Computed values

## Th2ZrNbSb2 (P-4m2)
r2SCAN results
volume: 26.3 Å³/atom